{"formula": "triclinic Sn₄Zn₄SeSTe₆", "sg": "P-1", "xc": "PET-MAD-S 1.6 (machine-learned potential)", "lowest zone-center optical phonon frequency (negative if imaginary) [cm⁻¹]": -75.63}
{"formula": "monoclinic TaW₇", "sg": "C2/m", "case": "+0.8% strain applied along the [100] axis", "xc": "EAM (force field)", "average volume per atom [Å³/atom]": 16.1}
{"formula": "r-boron nitride", "case": "at 3 gigapascals", "xc": "LDA", "average electron effective mass [m_0]": 0.47}
{"formula": "orthorhombic V₃B₄", "sg": "Immm", "case": "+3% [001]/[010] shear strain", "xc": "PET-MAD-S 1.6 (machine-learned potential)", "energy difference ΔE with respect to the unstrained lattice [meV per atom]": 5.304, "shear stress τ [GPa]": 6.812}
{"formula": "hexagonal WRu₅", "sg": "P-62m", "xc": "SG4", "density of states N(E) averaged over approximately EF ± 0.2 eV [states/eV per atom]": 0.759}
{"formula": "NiCu6Zn", "sg": "P4/mmm", "case": "+1.5% biaxial strain in the (001) plane", "xc": "r²SCAN", "(001) out-of-plane strain [%]": -2.192}
{"formula": "monoclinic Ti₃SnO₈", "sg": "P2", "case": "+0.75% strain applied along the [100] axis", "xc": "HSE06", "theoretical minimum vertical band gap [eV]": 4.129}
{"formula": "monoclinic Ni₃AgSb₂Bi", "sg": "Cm", "case": "+1.5% strain applied along the [001] axis", "xc": "PET-MAD-S 1.6 (machine-learned potential)", "energy difference ΔE with respect to the unstrained lattice [meV per atom]": 1.154, "uniaxial stress σ (positive in tension) [GPa]": 1.339}
{"formula": "orthorhombic Ru₃Ni₅", "sg": "Cmmm", "xc": "TM", "remark": "doubtful: it includes the strain energy of another functional's geometry", "ΔEf [eV/atom]": 0.15}
{"formula": "rhombohedral YHfN₂", "sg": "R-3m", "xc": "mBEEF", "density of states N(E) averaged over approximately EF ± 0.2 eV [states/eV per atom]": 0.214, "Fermi velocity averaged over the Fermi surface [10⁵ m/s]": 9.012}
{"formula": "tetragonal NbAlMo₆", "sg": "P4/mmm", "case": "(001) biaxial strain, ε = +1.5%", "xc": "PET-OMat-S (machine-learned potential)", "average volume per atom [Å³/atom]": 16.2}
{"formula": "triclinic Ag₅Al₄", "sg": "P-1", "xc": "GGA-PBEsol", "average volume per atom [Å³/atom]": 16.1}